DFT-PBEsol predicts that H1 V2 in C222 has a cell volume per atom of 9 Å3/atom. r2SCAN+rVV10 gives Ca1 Cd1 Si1 in F-43m a cell volume per atom of 24 Å3/atom. DFT-r2SCAN gives Ca1 Fe1 Ho6 Ni8 Sb8 in F-43m a cell volume per atom of 20 Å3/atom. r2SCAN+rVV10 gives K2Cu3O2Cl in R-3m a cell volume per atom of 18 Å3/atom.